First-principles data

Compound & Space group & System & Functional & Remark & Result \\
\hline
antiparallel-stacked PtSe2 bilayer in the AbC AcB configuration & - & sites lettered from the bottom, anions in capitals, doped by two symmetric gates, carriers at 300 K, atoms held fixed, steps are vacuum above minus below, each extrapolated to the plane midway between the outermost atoms & rev-vdW-DF2 & the same calculation in r2SCAN+rVV10 missed its lab check & electrostatic potential jump at a sheet hole density of 3×10¹³ cm⁻² 81.7 mV; electrostatic potential jump at a sheet hole density of 1×10¹³ cm⁻² 83.6 mV; electrostatic potential jump at a sheet hole density of 0.3×10¹³ cm⁻² 84.4 mV; potential step at zero carrier density 84.7 mV; electrostatic potential difference across the stack at an electron concentration of 0.3×10¹³ cm⁻² 83.7 mV; electrostatic potential difference across the stack at an electron concentration of 1×10¹³ cm⁻² 81.3 mV \\
rutile tin dioxide & - & Mo_i center & DFT (r2SCAN) & - & minimum Mo–O interatomic distance in charge state +3 2.03 Å; minimum Mo–O interatomic distance in charge state +2 2.03 Å \\
gas-phase reaction [AlCl2(NH2)]2 → 2 AlCl2(NH2) & - & - & r2SCAN-D4//PBE0-D3(BJ) & not checked against measurements & ΔH_diss at 298 K 280.3 kJ/mol \\
amorphous indium gallium zinc oxide with an atomic ratio of In:Ga:Zn = 2:1:1 & - & In atom (bonded to 6 O at 2.05 to 2.45 Å), defect-free, quenched sample 6 & DFT (r2SCAN) & such values missed their lab check, which had only other elements; a learned potential made the glass & ¹¹⁵In C_Q -254 MHz; electric field gradient asymmetry parameter 0.21 \\
the gas-phase reaction SiH2Me2 → SiH2Me + Me & - & - & a collision-limit estimate on CCSD(T)//PBE0-D3(BJ) & not checked against measurements & log10 of an upper bound on the high-pressure rate constant in s⁻¹ at 200 °C -22.5; log10 of an upper bound on the high-pressure rate constant in s⁻¹ at 300 °C -15.3; log10 of an upper bound on the high-pressure rate constant in s⁻¹ at 400 °C -10.3 \\
amorphous indium gallium zinc oxide with an atomic ratio of In:Ga:Zn = 1:3:2 & - & Ga atom (neighbours O at 1.78, 1.82, 1.86 and 1.88 Å; nearest metal Ga at 3.07 Å; 2.3 Å from the defect) at interstitial H (charge +1; as a hydroxyl; nearest metals Ga at 2.3 Å, Zn at 2.4 Å, Zn at 2.7 Å, Zn at 2.7 Å and Ga at 3.2 Å) & HSE06 ΔSCF on r2SCAN geometries & not checked against measurements; a learned potential made the glass; without the cell's charged background, about 0.2 eV higher per unit of positive charge & ΔEB(Ga 2p) with respect to the pristine-film Ga average 0.40 eV \\
a 5-atom W cluster on monolayer WS2 & - & unreacted with the surface & rev-vdW-DF2 & the same calculation in r2SCAN+rVV10 missed its lab check; rests on an intact structure that is metastable against reacting with the surface & energy of the heaped or upright form less the flat-lying form -2.31 eV \\
gaseous IrFCl3 & - & name: trichlorofluoroiridium & ωB97M-V//ωB97X-D3(BJ) & - & spin degeneracy of the electronic ground state 4 \\
N_O in amorphous In-Ga oxide (In:Ga = 1:2) & - & at an O site originally bonded to Ga at 1.88 Å, Ga at 1.91 Å, Ga at 1.95 Å & DFT (r2SCAN) & a learned potential made the glass; not checked against measurements, and a related check on crystals missed; one site in one model & (+/-) CTL above the VBM 0.98 eV \\
silicon-I & - & F_i–Pt_Si pair, charge -1, C1 but nearly Cs symmetry & HSE06 at r2SCAN's lattice & further local modes may be missing & d(F–Si) at the defect (64-atom host supercell, 1 k-point) 1.636 Å \\
clean Ru(0001) surface & - & inhibitor layer of pinacolborane (bound by HBpin → BC6H12O2* + ½ H2), 1.57 nm² cell & optB88-vdW//r2SCAN+rVV10 & r2SCAN+rVV10 missed its lab check on layers' densities and losses & full-layer coverage, until sites run out or further molecules gain over 1.6 eV less than the first 2.5 molecules per nm² \\
α-cristobalite SiO2(101) surface with a single-silanol density of 4.9 nm⁻² & - & reaction O-H* + SiMe3Cl → O-SiMe2Cl* + CH4 (first ligand exchange), 1.63 nm² cell & RPBE//r2SCAN+rVV10 & r2SCAN+rVV10 missed its lab check on barriers; a lower path may exist; other bonds change too & surface reaction barrier from the adsorbed reactant, E_act 2.05 eV; apparent activation energy (TS relative to the separated reactants) 2.18 eV; reverse barrier from the adsorbed products 3.22 eV; energetic span δE, max(Ej − Ei) with state j after state i, desorption included 2.18 eV \\
Ni5Al3 & Cmmm & Cl on Ni's site, the 2a Ni site, with the a axis shorter than b & RPBE & not checked against measurements & formation energy relative to the most stable Cl site in the extreme Ni-rich limit, where a native defect has zero formation energy 0.66 eV; formation energy relative to the most stable Cl site in the extreme Al-rich limit, where a native defect has zero formation energy 0.13 eV; formation energy relative to the most stable Cl site, at the midpoint of the chemical potential range 0.23 eV \\
monoclinic hafnium oxide & - & Cu_i–Si_Hf pair, charge +3, C1 symmetry & RPBE at r2SCAN's lattice & - & defect bond length d_Si-O (shortest) 1.673 Å \\
gas-phase reaction ScMe3 + H2O → ScMe2(OH) + CH4 & - & - & CCSD(T)//PBE0-D3(BJ) & not checked against measurements & 298 K reaction enthalpy -203.6 kJ/mol \\
wurtzite-structure Al0.75Sc0.25N with 2.08% of its cation sites occupied by Lu & - & stress-free, one quasi-random Al35Sc12LuN48 cell & DFT (r2SCAN) & the same calculation in r2SCAN+rVV10 missed its lab check & εxx^∞ (x ⊥ c) 4.83; high-frequency dielectric constant parallel to the c axis 5.03 \\
unsupported (011) nanosheet comprising 8 cationic layers of orthorhombic Pca21-ZrO2 & - & polar axis c, with 5 H2O taken up on each face per 38 Å² cell & r2SCAN+rVV10 & not checked against measurements; some molecules are loosely bound and turn easily; sensitive to the arrangement of H & vacuum level on the side the polarization points toward minus that on the opposite side -2.07 eV \\
CuAl2 (copper dialuminide) & I4/mcm, No. 140 & Pt_Cu center & RPBE + defect scattering theory & not checked against measurements & isotropic average of the dilute-limit defect resistivity per at.% 1.89 μΩ cm per at.% \\
Cu & Fm-3m & Y on Cu's site at the intrinsic stacking fault on (111) & DFT (r2SCAN) & not checked against measurements & E_seg at the site nearest the fault plane, negative for binding -0.084 eV \\
β-gallium oxide & - & Cd_Ga center, on the 4i site with 6 O neighbours at a mean 2.00 Å & hybrid DFT (HSE06) & may be too shallow; not checked against measurements & emission FWHM at 300 K for electron capture in charge state 0 0.55 eV \\
In/F co-substituted rutile TiO2 (2 Ti-site In and 2 O-site F per 8 f.u.) & - & lowest arrangement found, stress-free, space group Amm2, the ideal rutile cell's axes a ≤ b & DFT (PBEsol) & not checked against measurements; undoped rutile TiO2 comes out much too soft; includes local shifts around the defects & average Ti polar off-centering along a 0.053 Å; average polar shift of Ti in the b direction 0.053 Å; avg. Ti polar shift ∥ c 0.000 Å; ionic dipole moment per unit volume from formal charges 7.9 μC/cm² \\
ion-pair production in the gas phase (e + RhHF2 → RhF2⁺ + H⁻ + e) & - & - & ωB97M-V//ωB97X-D3(BJ) & not checked against measurements & thermochemical reaction threshold ΔE(0 K) 12.01 eV \\
amorphous indium gallium zinc oxide with an atomic ratio of In:Ga:Zn = 1:1:2 & - & Ga atom (neighbours O at 1.83, 1.83, 1.85 and 1.89 Å; nearest metal Ga at 2.87 Å; 2.71 Å from the defect) at interstitial H (charge 0; as H on metal; nearest metals Zn at 1.8 Å, Ga at 2.7 Å, Zn at 2.9 Å, In at 2.9 Å and In at 3.2 Å) & HSE06 on r2SCAN geometries & a learned potential made the glass; the structure isn't a minimum in HSE06; this method's Ga and In couplings were 30 to 70% too small in two measured radicals; the isotropic part lacks core polarization; this form is never the stable one in HSE06 & A_iso(⁶⁹Ga) -21.2 MHz; principal ⁶⁹Ga hyperfine coupling constant of smallest magnitude -20.7 MHz; principal ⁶⁹Ga HFCC (middle in magnitude) -21.3 MHz; largest-magnitude principal component of the gallium-69 hyperfine interaction -21.6 MHz \\
*CFO → *CF + *O over Ir(211) & - & - & harmonic transition-state theory on RPBE//rev-vdW-DF2 & - & log10(kf/s⁻¹) at 200 °C -8.2; log10(kf/s⁻¹) at 300 °C -4.6; log10(kf/s⁻¹) at 400 °C -2.1; log10 kb (s⁻¹ per site, unit coverages) at 300 °C -4.1 \\